Relaxed structures from a DFT study of an Al vacancy near the interface of pseudomorphic Al0.5Ga0.5N on GaN(0001)

They can include metastable forms and reference structures, such as a clean host or a free molecule. Learned potentials proposed many of the starting structures, and made any amorphous part.

A periodic cell (Al39Ga120N160, charge +1), relaxed in r2SCAN:
319
Lattice="12.7344 0 0 0 11.0283 0 0 0 25.6158" pbc="T T T"
N 0.001 1.84 0.73
N 3.18 1.838 0.684
N 6.368 1.84 0.729
N 9.548 1.838 0.684
N 1.588 4.595 0.684
N 4.776 4.598 0.727
N 7.957 4.596 0.68
N 11.144 4.597 0.729
N 3.185 7.353 0.728
N 6.365 7.352 0.665
N 9.551 7.354 0.728
N 12.731 7.352 0.685
N 1.592 10.111 0.731
N 4.773 10.109 0.682
N 7.959 10.111 0.728
N 11.14 10.109 0.685
Ga 4.769 0.919 1.338
Ga 11.137 0.917 1.34
Ga 3.174 3.673 1.338
Ga 6.372 3.68 1.348
Ga 9.546 3.674 1.338
Ga 1.583 6.429 1.338
Ga 4.782 6.438 1.345
Ga 7.95 6.432 1.333
Ga 3.187 9.195 1.349
Ga 6.361 9.185 1.333
Ga 9.556 9.195 1.35
Ga 12.728 9.188 1.34
Ga 1.595 0.923 1.352
Ga 7.964 0.925 1.351
Ga 0.004 3.679 1.352
Ga 11.148 6.435 1.351
N 1.592 0.921 3.305
N 4.772 0.918 3.296
N 7.959 0.92 3.303
N 11.139 0.919 3.297
N 0.001 3.678 3.305
N 3.181 3.676 3.296
N 6.368 3.679 3.302
N 9.547 3.676 3.296
N 1.589 6.433 3.296
N 4.777 6.436 3.3
N 7.955 6.433 3.292
N 11.143 6.435 3.304
N 3.185 9.191 3.303
N 6.364 9.188 3.292
N 9.551 9.191 3.303
N 12.731 9.19 3.298
Ga 3.183 1.839 3.937
Ga 6.365 1.838 3.932
Ga 9.55 1.839 3.937
Ga 12.732 1.838 3.934
Ga 1.591 4.596 3.937
Ga 4.773 4.596 3.932
Ga 7.959 4.597 3.936
Ga 11.14 4.595 3.933
Ga 0 7.354 3.937
Ga 3.182 7.352 3.932
Ga 6.367 7.353 3.936
Ga 9.548 7.352 3.933
Ga 1.589 10.11 3.933
Ga 4.776 10.11 3.936
Ga 7.956 10.109 3.932
Ga 11.142 10.111 3.937
N -0.001 1.838 5.89
N 3.184 1.839 5.891
N 6.366 1.839 5.888
N 9.55 1.839 5.891
N 1.592 4.596 5.891
N 4.775 4.596 5.888
N 7.958 4.596 5.89
N 11.141 4.595 5.889
N 0 7.352 5.891
N 3.184 7.352 5.888
N 6.367 7.353 5.89
N 9.55 7.352 5.888
N 1.592 10.109 5.889
N 4.776 10.11 5.89
N 7.958 10.109 5.888
N 11.142 10.11 5.891
Ga 1.591 0.919 6.526
Ga 4.776 0.919 6.525
Ga 7.959 0.919 6.525
Ga 11.143 0.92 6.526
Ga -0.001 3.676 6.526
Ga 3.184 3.677 6.526
Ga 6.367 3.677 6.526
Ga 9.551 3.677 6.526
Ga 1.592 6.434 6.526
Ga 4.775 6.433 6.526
Ga 7.959 6.434 6.527
Ga 11.142 6.433 6.526
Ga 0 9.191 6.526
Ga 3.183 9.19 6.526
Ga 6.367 9.191 6.526
Ga 9.55 9.19 6.526
N 1.591 0.919 8.482
N 4.775 0.919 8.479
N 7.958 0.919 8.481
N 11.142 0.92 8.48
N 3.183 3.676 8.48
N 6.366 3.676 8.482
N 9.55 3.676 8.48
N 12.733 3.676 8.482
N 1.592 6.434 8.48
N 4.774 6.433 8.482
N 7.958 6.433 8.48
N 11.141 6.433 8.482
N -0.001 9.191 8.479
N 3.183 9.19 8.482
N 6.367 9.19 8.479
N 9.549 9.19 8.482
Ga 3.184 1.838 9.116
Ga 6.365 1.837 9.117
Ga 9.55 1.839 9.116
Ga 12.732 1.838 9.119
Ga 1.592 4.596 9.116
Ga 4.773 4.595 9.119
Ga 7.959 4.596 9.116
Ga 11.14 4.595 9.118
Ga 0 7.353 9.116
Ga 3.182 7.351 9.119
Ga 6.367 7.353 9.116
Ga 9.549 7.352 9.118
Ga 1.59 10.109 9.118
Ga 4.776 10.11 9.116
Ga 7.957 10.108 9.118
Ga 11.143 10.11 9.115
N 3.185 1.839 11.069
N 6.364 1.836 11.074
N 9.552 1.839 11.069
N 12.731 1.837 11.075
N 1.593 4.596 11.069
N 4.772 4.594 11.075
N 7.96 4.596 11.069
N 11.14 4.593 11.075
N 0.002 7.354 11.069
N 3.181 7.35 11.075
N 6.369 7.353 11.069
N 9.548 7.35 11.074
N 1.589 10.108 11.074
N 4.778 10.11 11.069
N 7.955 10.108 11.074
N 11.145 10.111 11.068
Ga 1.592 0.92 11.704
Ga 4.773 0.917 11.714
Ga 7.96 0.919 11.704
Ga 11.14 0.918 11.714
Ga 0.001 3.677 11.705
Ga 3.18 3.674 11.714
Ga 6.368 3.675 11.702
Ga 9.549 3.675 11.714
Ga 1.589 6.431 11.713
Ga 4.777 6.434 11.705
Ga 7.957 6.432 11.715
Ga 11.144 6.434 11.703
Ga 3.184 9.192 11.701
Ga 6.365 9.188 11.714
Ga 9.552 9.191 11.701
Ga 12.732 9.189 11.714
N 1.622 0.938 13.656
N 4.744 0.9 13.68
N 7.989 0.937 13.656
N 11.111 0.902 13.679
N 0.031 3.695 13.658
N 3.151 3.657 13.679
N 6.398 3.691 13.653
N 9.52 3.657 13.679
N 1.56 6.415 13.678
N 7.928 6.415 13.68
N 4.808 6.451 13.659
N 11.175 6.451 13.655
N 3.214 9.21 13.653
N 6.337 9.169 13.681
N 9.584 9.21 13.652
N 12.704 9.173 13.678
Ga 0.001 1.84 14.274
Al 3.183 1.837 14.262
Ga 6.368 1.837 14.276
Al 9.55 1.837 14.261
Al 1.592 4.596 14.263
Ga 4.777 4.592 14.268
Al 7.958 4.593 14.259
Ga 11.143 4.596 14.275
Al 0 7.353 14.26
Ga 3.183 7.355 14.268
Al 6.37 7.351 14.264
Ga 9.553 7.354 14.27
Ga 1.593 10.111 14.274
Al 4.776 10.107 14.26
Ga 7.962 10.108 14.271
Al 11.144 10.11 14.261
N 3.149 1.818 16.157
N 6.395 1.849 16.236
N 9.517 1.818 16.157
N 0.029 1.858 16.233
N 1.559 4.578 16.159
N 4.807 4.604 16.224
N 7.921 4.569 16.151
N 11.169 4.613 16.235
N 6.34 7.332 16.172
N 12.702 7.335 16.155
N 3.209 7.375 16.223
N 9.587 7.376 16.224
N 1.62 10.128 16.233
N 4.739 10.087 16.154
N 7.996 10.124 16.227
N 11.113 10.093 16.157
Al 1.594 0.923 16.797
Ga 4.764 0.909 16.804
Al 7.962 0.917 16.797
Ga 11.135 0.916 16.801
Al 0.004 3.681 16.798
Ga 3.175 3.672 16.803
Al 6.37 3.675 16.796
Ga 9.538 3.672 16.802
Ga 1.586 6.432 16.799
Al 4.778 6.432 16.794
Ga 7.952 6.429 16.814
Al 11.147 6.437 16.793
Al 3.186 9.194 16.797
Ga 6.362 9.176 16.819
Al 9.56 9.194 16.793
Ga 12.727 9.187 16.8
N 4.589 6.332 18.642
N 1.617 0.937 18.693
N 8.005 0.959 18.695
N 0.033 3.697 18.695
N 6.396 3.689 18.696
N 8.169 6.282 18.702
N 11.207 6.453 18.692
N 3.208 9.217 18.697
N 9.597 9.216 18.694
N 6.338 9.43 18.706
N 4.723 0.923 18.765
N 11.117 0.898 18.764
N 3.127 3.638 18.763
N 9.532 3.637 18.763
N 1.539 6.417 18.761
N 12.702 9.177 18.764
Ga 0.007 1.845 19.334
Al 3.16 1.835 19.338
Ga 6.367 1.833 19.331
Al 9.562 1.825 19.341
Al 1.583 4.595 19.333
Ga 4.777 4.58 19.344
Al 7.955 4.554 19.346
Ga 11.149 4.599 19.331
Ga 9.572 7.374 19.344
Al 12.732 7.368 19.343
Ga 1.591 10.119 19.335
Al 4.74 10.127 19.346
Ga 7.985 10.117 19.343
Al 11.146 10.111 19.334
Ga 3.183 7.378 19.351
N 3.139 1.816 21.231
N 9.52 1.817 21.232
N 1.551 4.578 21.227
N 7.922 4.563 21.237
N 12.697 7.338 21.232
N 4.728 10.096 21.238
N 11.108 10.091 21.229
N 0.029 1.858 21.298
N 6.396 1.854 21.297
N 4.797 4.599 21.302
N 11.172 4.616 21.296
N 3.197 7.376 21.305
N 9.593 7.377 21.302
N 1.619 10.13 21.3
N 8 10.136 21.303
N 6.333 7.337 21.474
Al 4.743 6.417 21.85
Ga 7.971 6.418 21.836
Ga 6.359 9.214 21.841
Al 1.59 0.922 21.87
Ga 4.76 0.923 21.868
Al 7.965 0.929 21.869
Ga 11.136 0.914 21.869
Al 0.001 3.679 21.866
Ga 3.162 3.665 21.867
Al 6.365 3.674 21.87
Ga 9.548 3.667 21.868
Ga 1.571 6.427 21.869
Al 11.152 6.436 21.869
Al 3.179 9.196 21.874
Al 9.559 9.197 21.872
Ga 12.724 9.189 21.871
N 1.623 0.941 23.765
N 4.736 0.905 23.827
N 7.995 0.944 23.764
N 11.108 0.899 23.828
N 0.033 3.698 23.762
N 3.143 3.656 23.827
N 6.4 3.695 23.765
N 9.519 3.655 23.826
N 1.552 6.414 23.828
N 4.797 6.448 23.768
N 7.934 6.41 23.829
N 11.179 6.454 23.764
N 3.214 9.213 23.768
N 6.333 9.185 23.832
N 9.587 9.213 23.767
N 12.698 9.171 23.829
Ga 0.003 1.843 24.393
Al 3.175 1.837 24.401
Ga 6.37 1.839 24.393
Al 9.55 1.837 24.401
Al 1.585 4.594 24.401
Ga 4.776 4.587 24.39
Al 7.957 4.584 24.395
Ga 11.148 4.598 24.393
Ga 3.176 7.36 24.392
Al 6.362 7.352 24.368
Ga 9.562 7.358 24.39
Al 12.729 7.353 24.402
Ga 1.591 10.116 24.396
Al 4.763 10.116 24.398
Ga 7.969 10.12 24.391
Al 11.142 10.111 24.403

A periodic cell (Al39Ga120N160, charge +4, net moment 1 μB), relaxed in HSE06:
319
Lattice="12.7344 0 0 0 11.0283 0 0 0 25.6158" pbc="T T T"
N 0.017 1.836 0.731
N 3.197 1.835 0.688
N 6.381 1.837 0.733
N 9.56 1.833 0.69
N 1.605 4.593 0.686
N 4.792 4.604 0.709
N 7.97 4.595 0.679
N 11.16 4.593 0.734
N 0.017 7.349 0.687
N 3.21 7.347 0.708
N 9.565 7.349 0.727
N 6.379 7.35 0.652
N 1.61 10.107 0.729
N 4.788 10.105 0.686
N 7.972 10.107 0.737
N 11.156 10.105 0.689
Ga 1.609 0.92 1.372
Ga 4.782 0.916 1.365
Ga 7.977 0.924 1.378
Ga 11.152 0.914 1.359
Ga 0.02 3.675 1.373
Ga 3.193 3.675 1.353
Ga 6.385 3.681 1.365
Ga 9.559 3.671 1.358
Ga 1.605 6.428 1.354
Ga 4.798 6.436 1.366
Ga 7.966 6.429 1.353
Ga 11.165 6.433 1.371
Ga 0.009 9.185 1.36
Ga 3.2 9.186 1.368
Ga 6.374 9.18 1.358
Ga 9.574 9.189 1.374
N 1.602 0.919 3.312
N 4.781 0.915 3.307
N 7.966 0.919 3.315
N 11.148 0.918 3.304
N 0.011 3.677 3.313
N 3.193 3.676 3.3
N 6.374 3.678 3.306
N 9.554 3.675 3.303
N 1.602 6.433 3.3
N 4.787 6.434 3.305
N 7.962 6.433 3.298
N 11.152 6.435 3.311
N 0.007 9.188 3.305
N 3.194 9.187 3.308
N 6.372 9.185 3.3
N 9.559 9.19 3.312
Ga 0.006 1.837 3.946
Ga 3.191 1.84 3.95
Ga 6.373 1.839 3.948
Ga 9.559 1.839 3.95
Ga 1.602 4.596 3.95
Ga 4.782 4.596 3.948
Ga 7.966 4.596 3.949
Ga 11.149 4.594 3.945
Ga 3.192 7.35 3.949
Ga 9.556 7.35 3.947
Ga 0.01 7.351 3.949
Ga 1.599 10.107 3.947
Ga 7.964 10.107 3.948
Ga 11.151 10.11 3.949
Ga 6.375 7.351 3.954
Ga 4.783 10.107 3.951
N 0.001 1.838 5.898
N 3.185 1.841 5.902
N 6.368 1.841 5.901
N 9.552 1.839 5.9
N 1.595 4.597 5.904
N 4.777 4.598 5.903
N 7.958 4.597 5.903
N 11.143 4.595 5.897
N 0.003 7.351 5.901
N 3.187 7.351 5.904
N 6.367 7.352 5.906
N 9.549 7.351 5.9
N 1.595 10.108 5.9
N 4.777 10.107 5.904
N 7.957 10.108 5.901
N 11.143 10.109 5.899
Ga 1.591 0.92 6.527
Ga 4.776 0.92 6.528
Ga 7.96 0.92 6.529
Ga 11.143 0.919 6.529
Ga -0.001 3.676 6.528
Ga 3.186 3.679 6.534
Ga 6.366 3.678 6.534
Ga 9.552 3.677 6.528
Ga 1.593 6.435 6.534
Ga 4.776 6.433 6.539
Ga 7.959 6.434 6.536
Ga 11.142 6.432 6.528
Ga 0 9.191 6.528
Ga 3.183 9.189 6.534
Ga 6.368 9.189 6.536
Ga 9.551 9.19 6.529
N 1.585 0.921 8.489
N 4.771 0.92 8.487
N 7.954 0.921 8.491
N 11.136 0.92 8.488
N 3.182 3.681 8.499
N 6.358 3.68 8.502
N 9.545 3.678 8.488
N 12.727 3.678 8.49
N 1.588 6.437 8.499
N 4.769 6.435 8.51
N 7.949 6.437 8.5
N 11.135 6.434 8.489
N 3.177 9.187 8.502
N 6.363 9.187 8.501
N 9.546 9.191 8.49
N 12.727 9.192 8.487
Ga 3.177 1.837 9.104
Ga 6.362 1.837 9.108
Ga 9.548 1.841 9.109
Ga 12.725 1.839 9.109
Ga 1.582 4.596 9.106
Ga 4.769 4.598 9.126
Ga 7.958 4.596 9.109
Ga 11.134 4.597 9.112
Ga 3.177 7.352 9.124
Ga 6.361 7.353 9.125
Ga 9.546 7.355 9.11
Ga 12.724 7.356 9.107
Ga 1.579 10.112 9.107
Ga 4.771 10.114 9.106
Ga 7.957 10.111 9.11
Ga 11.136 10.112 9.109
N 3.172 1.839 11.072
N 6.356 1.838 11.079
N 9.544 1.845 11.076
N 12.718 1.839 11.079
N 1.576 4.596 11.074
N 4.763 4.603 11.125
N 7.954 4.598 11.078
N 11.126 4.599 11.084
N 3.173 7.349 11.122
N 6.35 7.352 11.122
N 9.537 7.355 11.08
N 12.717 7.358 11.075
N 1.571 10.111 11.076
N 4.766 10.118 11.075
N 7.952 10.111 11.081
N 11.131 10.112 11.077
Ga 1.575 0.923 11.683
Ga 4.762 0.927 11.693
Ga 7.956 0.924 11.684
Ga 11.128 0.919 11.7
Ga 3.153 3.667 11.685
Ga 6.375 3.671 11.682
Ga 9.541 3.676 11.705
Ga 12.716 3.676 11.687
Ga 1.556 6.428 11.686
Ga 4.763 6.437 11.71
Ga 7.961 6.428 11.695
Ga 11.127 6.437 11.693
Ga 3.168 9.213 11.672
Ga 6.357 9.211 11.69
Ga 9.545 9.191 11.692
Ga 12.715 9.192 11.699
N 3.188 9.238 13.643
N 1.597 0.943 13.653
N 4.73 0.914 13.677
N 7.984 0.944 13.654
N 11.096 0.902 13.682
N 3.119 3.648 13.672
N 0.008 3.697 13.656
N 6.405 3.683 13.659
N 9.504 3.666 13.692
N 1.514 6.413 13.674
N 7.927 6.414 13.682
N 11.143 6.454 13.669
N 6.328 9.203 13.674
N 9.568 9.2 13.667
N 12.684 9.174 13.684
N 4.784 6.455 13.862
Al 3.155 1.826 14.236
Al 9.542 1.844 14.243
Ga 4.761 4.493 14.193
Al 1.559 4.591 14.237
Ga 3.068 7.412 14.186
Al 6.426 7.406 14.192
Al 12.69 7.359 14.246
Ga 1.556 10.129 14.248
Al 4.755 10.127 14.226
Ga 7.967 10.129 14.246
Al 11.124 10.113 14.247
Ga 6.366 1.824 14.25
Ga 12.712 1.845 14.251
Al 7.954 4.601 14.256
Ga 11.128 4.599 14.258
Ga 9.537 7.354 14.275
N 3.132 1.826 16.148
Al 4.746 6.441 16.052
N 6.337 7.373 16.137
N 4.715 10.102 16.135
N 9.508 1.831 16.152
N 0.01 1.861 16.224
N 6.384 1.856 16.23
N 1.543 4.582 16.15
N 4.79 4.597 16.221
N 7.904 4.6 16.188
N 11.155 4.618 16.234
N 12.665 7.334 16.16
N 3.165 7.385 16.212
N 1.598 10.13 16.224
N 7.983 10.137 16.219
N 11.089 10.088 16.158
N 9.521 7.357 16.28
Ga 3.147 3.673 16.748
Ga 1.545 6.427 16.747
Al 3.166 9.209 16.744
Ga 6.342 9.216 16.719
Al 1.57 0.928 16.76
Ga 4.747 0.927 16.76
Al 7.963 0.93 16.764
Ga 11.123 0.916 16.774
Al 6.362 3.673 16.761
Ga 9.539 3.674 16.774
Al 12.718 3.679 16.775
Ga 7.878 6.441 16.802
Al 11.11 6.431 16.785
Al 9.538 9.196 16.781
Ga 12.703 9.19 16.773
N 1.6 0.946 18.667
N 4.716 0.932 18.745
N 11.113 0.897 18.746
N 8.016 0.957 18.675
N 0.03 3.705 18.681
N 3.133 3.661 18.733
N 6.411 3.665 18.678
N 9.526 3.661 18.748
N 1.525 6.413 18.732
N 11.122 6.448 18.694
N 3.201 9.23 18.663
N 9.579 9.202 18.695
N 12.691 9.165 18.75
N 6.332 9.503 18.652
N 7.796 6.424 18.923
Al 3.13 1.811 19.311
Ga 6.393 1.77 19.32
Al 9.575 1.836 19.318
Ga 12.723 1.854 19.323
Al 1.565 4.59 19.328
Ga 11.152 4.596 19.335
Al 12.662 7.352 19.318
Al 11.142 10.115 19.325
Ga 1.536 10.161 19.32
Al 4.706 10.164 19.325
Ga 8.03 10.155 19.324
Ga 4.788 4.223 19.416
Al 7.973 4.473 19.369
Ga 9.582 7.399 19.389
Ga 2.854 7.551 19.404
N 6.574 6.706 19.526
N 6.504 6.888 20.773
N 3.143 1.815 21.201
N 9.551 1.807 21.208
N 7.967 4.504 21.233
N 1.568 4.571 21.211
N 12.73 7.327 21.205
N 3.248 7.365 21.235
N 4.744 10.088 21.206
N 11.125 10.081 21.215
N 0.044 1.849 21.28
N 6.41 1.835 21.279
N 4.81 4.559 21.267
N 11.194 4.61 21.289
N 9.64 7.375 21.314
N 1.642 10.116 21.273
N 8.026 10.136 21.279
Al 4.75 6.366 21.787
Al 1.594 0.913 21.876
Ga 11.161 0.9 21.878
Ga 4.748 0.964 21.883
Al 8.015 0.961 21.88
Ga 3.133 3.642 21.899
Al 6.416 3.642 21.903
Ga 9.604 3.631 21.894
Al 0.014 3.664 21.875
Ga 8.124 6.332 21.881
Ga 1.566 6.396 21.892
Al 11.202 6.422 21.89
Ga 0.002 9.179 21.877
Al 3.196 9.208 21.893
Al 9.599 9.195 21.901
Ga 6.38 9.53 21.961
N 4.858 6.46 23.651
N 1.645 0.934 23.754
N 4.755 0.893 23.814
N 8.011 0.936 23.756
N 11.127 0.895 23.82
N 0.057 3.693 23.756
N 3.169 3.655 23.82
N 6.42 3.686 23.762
N 9.54 3.65 23.826
N 1.588 6.411 23.814
N 7.944 6.41 23.783
N 11.205 6.449 23.765
N 3.237 9.204 23.753
N 6.351 9.172 23.798
N 9.607 9.21 23.77
N 12.72 9.165 23.816
Ga 0.022 1.839 24.413
Al 3.188 1.83 24.427
Ga 6.39 1.831 24.424
Al 9.572 1.831 24.427
Al 1.6 4.587 24.425
Ga 4.804 4.596 24.396
Al 7.978 4.578 24.42
Ga 11.174 4.593 24.42
Al 6.388 7.338 24.389
Al 0.018 7.351 24.425
Ga 3.219 7.35 24.395
Ga 9.591 7.356 24.417
Ga 1.605 10.112 24.415
Al 4.762 10.111 24.436
Ga 8.017 10.123 24.438
Al 11.165 10.108 24.424

A periodic cell (Al39Ga120N160, charge +3), relaxed in HSE06:
319
Lattice="12.7344 0 0 0 11.0283 0 0 0 25.6158" pbc="T T T"
N 6.379 7.35 0.647
N 0.017 1.837 0.73
N 3.197 1.836 0.685
N 6.381 1.836 0.729
N 9.561 1.833 0.688
N 1.605 4.593 0.684
N 4.793 4.603 0.707
N 7.971 4.595 0.677
N 11.16 4.593 0.733
N 0.017 7.349 0.685
N 3.211 7.347 0.704
N 9.566 7.349 0.723
N 1.611 10.107 0.726
N 4.79 10.104 0.677
N 7.972 10.107 0.728
N 11.156 10.105 0.686
Ga 3.194 3.675 1.347
Ga 1.606 6.429 1.347
Ga 7.966 6.429 1.345
Ga 6.375 9.181 1.347
Ga 1.61 0.92 1.366
Ga 4.782 0.915 1.355
Ga 7.977 0.922 1.369
Ga 11.152 0.914 1.353
Ga 0.02 3.676 1.368
Ga 6.385 3.68 1.358
Ga 9.56 3.671 1.351
Ga 4.799 6.436 1.358
Ga 11.165 6.433 1.364
Ga 0.01 9.185 1.353
Ga 3.202 9.187 1.359
Ga 9.573 9.19 1.365
N 1.603 0.919 3.309
N 4.781 0.915 3.301
N 7.967 0.918 3.31
N 11.149 0.918 3.301
N 0.012 3.677 3.311
N 3.193 3.677 3.296
N 6.375 3.678 3.302
N 9.555 3.676 3.3
N 1.602 6.433 3.297
N 4.788 6.435 3.3
N 7.962 6.433 3.293
N 11.152 6.435 3.308
N 0.007 9.188 3.301
N 3.195 9.187 3.303
N 6.372 9.185 3.294
N 9.559 9.19 3.307
Ga 0.006 1.837 3.943
Ga 3.192 1.84 3.945
Ga 6.373 1.839 3.942
Ga 9.559 1.838 3.945
Ga 1.602 4.596 3.946
Ga 4.783 4.596 3.943
Ga 7.966 4.596 3.944
Ga 11.149 4.594 3.941
Ga 0.01 7.352 3.945
Ga 3.192 7.35 3.944
Ga 6.375 7.351 3.948
Ga 9.556 7.35 3.941
Ga 1.6 10.107 3.942
Ga 4.784 10.107 3.945
Ga 7.964 10.107 3.942
Ga 11.151 10.11 3.944
N 0.001 1.838 5.896
N 3.186 1.842 5.898
N 6.368 1.841 5.896
N 9.552 1.839 5.897
N 1.595 4.597 5.901
N 4.777 4.598 5.898
N 7.959 4.598 5.899
N 11.143 4.596 5.895
N 0.003 7.352 5.898
N 3.187 7.351 5.899
N 6.367 7.352 5.901
N 9.549 7.351 5.896
N 1.595 10.108 5.896
N 4.777 10.108 5.899
N 7.958 10.109 5.896
N 11.144 10.11 5.896
Ga 1.592 0.92 6.526
Ga 4.777 0.921 6.526
Ga 7.96 0.92 6.527
Ga 11.143 0.92 6.528
Ga -0.001 3.677 6.527
Ga 3.186 3.679 6.533
Ga 6.366 3.679 6.533
Ga 9.552 3.677 6.527
Ga 1.594 6.435 6.533
Ga 4.776 6.434 6.537
Ga 7.959 6.435 6.534
Ga 11.142 6.433 6.527
Ga 0 9.191 6.527
Ga 3.184 9.189 6.532
Ga 6.369 9.189 6.533
Ga 9.551 9.191 6.527
N 1.585 0.921 8.486
N 4.771 0.921 8.483
N 7.954 0.921 8.487
N 11.136 0.921 8.486
N 3.182 3.681 8.496
N 6.358 3.681 8.498
N 9.545 3.679 8.486
N 12.727 3.679 8.488
N 1.588 6.438 8.497
N 4.769 6.435 8.505
N 7.949 6.437 8.496
N 11.135 6.435 8.487
N 3.177 9.188 8.498
N 6.363 9.188 8.495
N 9.546 9.192 8.486
N 12.727 9.193 8.485
Ga 3.178 1.838 9.107
Ga 6.362 1.837 9.111
Ga 9.547 1.842 9.111
Ga 12.725 1.839 9.112
Ga 1.583 4.596 9.109
Ga 4.769 4.599 9.129
Ga 7.957 4.597 9.112
Ga 11.134 4.598 9.115
Ga 3.178 7.352 9.127
Ga 6.36 7.354 9.127
Ga 9.545 7.356 9.113
Ga 12.724 7.357 9.11
Ga 1.58 10.112 9.109
Ga 4.771 10.114 9.107
Ga 7.957 10.112 9.112
Ga 11.136 10.113 9.112
N 3.173 1.84 11.07
N 6.356 1.838 11.078
N 9.543 1.845 11.075
N 12.718 1.84 11.078
N 1.577 4.598 11.074
N 4.763 4.604 11.121
N 7.954 4.599 11.076
N 11.126 4.6 11.084
N 3.174 7.349 11.118
N 6.35 7.353 11.114
N 9.536 7.356 11.079
N 12.717 7.358 11.075
N 1.571 10.112 11.075
N 4.766 10.119 11.07
N 7.951 10.112 11.076
N 11.13 10.113 11.076
Ga 1.576 0.924 11.688
Ga 4.763 0.925 11.7
Ga 7.955 0.923 11.691
Ga 11.127 0.919 11.705
Ga 3.156 3.669 11.691
Ga 6.374 3.671 11.688
Ga 9.539 3.677 11.71
Ga 12.716 3.678 11.692
Ga 1.558 6.43 11.692
Ga 4.765 6.439 11.724
Ga 7.957 6.43 11.702
Ga 11.125 6.439 11.699
Ga 3.17 9.213 11.679
Ga 6.357 9.21 11.695
Ga 9.542 9.192 11.7
Ga 12.715 9.194 11.704
N 3.189 9.237 13.643
N 1.598 0.944 13.653
N 4.731 0.912 13.676
N 7.983 0.942 13.653
N 11.095 0.903 13.682
N 3.121 3.65 13.674
N 0.008 3.699 13.657
N 6.403 3.685 13.661
N 9.502 3.667 13.693
N 1.515 6.415 13.676
N 7.924 6.417 13.681
N 11.142 6.455 13.67
N 6.328 9.203 13.665
N 9.566 9.201 13.667
N 12.683 9.175 13.684
N 4.784 6.458 13.842
Al 3.159 1.825 14.244
Ga 4.762 4.502 14.203
Al 1.56 4.593 14.243
Ga 3.076 7.411 14.197
Al 6.424 7.415 14.214
Al 4.762 10.123 14.245
Ga 6.365 1.822 14.262
Al 9.538 1.843 14.25
Ga 12.712 1.845 14.258
Al 7.951 4.604 14.265
Ga 11.126 4.601 14.266
Ga 9.533 7.357 14.287
Al 12.689 7.36 14.253
Ga 1.559 10.128 14.256
Ga 7.959 10.126 14.27
Al 11.12 10.113 14.254
Al 4.755 6.448 16.089
N 6.335 7.379 16.136
N 4.714 10.101 16.137
N 3.133 1.827 16.151
N 9.508 1.832 16.153
N 0.01 1.864 16.226
N 6.383 1.855 16.232
N 1.543 4.584 16.153
N 4.79 4.601 16.225
N 7.904 4.602 16.192
N 11.155 4.62 16.237
N 12.664 7.336 16.164
N 3.165 7.385 16.216
N 1.596 10.132 16.226
N 7.983 10.136 16.221
N 11.088 10.089 16.161
N 9.518 7.356 16.285
Al 1.572 0.93 16.766
Ga 4.75 0.914 16.782
Al 7.962 0.922 16.783
Ga 11.119 0.917 16.781
Ga 3.149 3.672 16.757
Al 6.364 3.669 16.769
Ga 9.536 3.674 16.782
Al 12.717 3.681 16.782
Ga 1.545 6.429 16.755
Ga 7.863 6.448 16.82
Al 11.106 6.435 16.794
Al 3.173 9.216 16.755
Al 9.528 9.2 16.794
Ga 12.701 9.194 16.782
Ga 6.338 9.226 16.851
N 11.116 0.901 18.75
N 1.597 0.953 18.671
N 8.03 0.968 18.682
N 0.031 3.71 18.686
N 3.133 3.668 18.738
N 6.414 3.659 18.681
N 1.528 6.42 18.737
N 11.119 6.453 18.701
N 3.198 9.243 18.667
N 9.574 9.209 18.701
N 6.324 9.375 18.718
N 4.703 0.942 18.755
N 9.533 3.663 18.753
N 12.69 9.171 18.756
N 7.793 6.405 18.935
Ga 6.394 1.749 19.312
Al 3.135 1.808 19.315
Al 9.57 1.831 19.321
Ga 12.723 1.856 19.325
Al 1.568 4.596 19.331
Ga 11.151 4.602 19.337
Al 12.661 7.359 19.32
Al 4.793 10.126 19.295
Ga 7.937 10.115 19.287
Al 11.127 10.116 19.326
Ga 1.548 10.164 19.319
Ga 4.795 4.224 19.416
Al 7.974 4.467 19.372
Ga 9.563 7.409 19.385
Ga 2.868 7.564 19.399
N 6.56 6.655 19.544
N 6.496 6.853 20.787
N 3.137 1.817 21.207
N 9.556 1.808 21.215
N 7.972 4.497 21.24
N 1.568 4.574 21.215
N 12.731 7.329 21.209
N 3.252 7.364 21.235
N 4.738 10.1 21.208
N 11.127 10.083 21.219
N 6.411 1.833 21.28
N 0.044 1.852 21.285
N 4.807 4.548 21.272
N 11.196 4.612 21.294
N 9.64 7.375 21.316
N 1.639 10.118 21.277
N 8.031 10.141 21.279
Al 4.759 6.361 21.777
Al 1.594 0.913 21.874
Ga 11.16 0.9 21.875
Ga 4.748 0.955 21.87
Al 8.014 0.951 21.868
Ga 3.134 3.64 21.897
Al 6.417 3.634 21.899
Ga 9.606 3.629 21.892
Al 0.015 3.667 21.874
Ga 8.123 6.332 21.875
Ga 1.572 6.401 21.886
Al 11.2 6.426 21.886
Ga 0.002 9.183 21.871
Al 3.204 9.214 21.881
Al 9.59 9.201 21.889
Ga 6.381 9.52 21.924
N 4.858 6.458 23.65
N 3.236 9.203 23.749
N 1.645 0.934 23.756
N 4.754 0.895 23.813
N 8.012 0.938 23.754
N 11.128 0.895 23.822
N 0.058 3.693 23.758
N 3.168 3.655 23.823
N 6.42 3.686 23.762
N 9.543 3.65 23.83
N 1.589 6.412 23.813
N 7.946 6.408 23.782
N 11.206 6.449 23.765
N 6.351 9.168 23.782
N 9.608 9.21 23.766
N 12.72 9.165 23.817
Ga 0.022 1.838 24.409
Al 3.19 1.829 24.42
Ga 6.39 1.829 24.414
Al 9.571 1.83 24.421
Al 1.601 4.588 24.42
Ga 4.804 4.596 24.389
Al 7.978 4.578 24.413
Ga 11.174 4.593 24.415
Al 6.389 7.341 24.378
Al 0.019 7.352 24.418
Ga 3.221 7.351 24.384
Ga 9.59 7.357 24.408
Ga 1.607 10.111 24.407
Al 4.767 10.109 24.419
Ga 8.011 10.12 24.42
Al 11.164 10.107 24.417
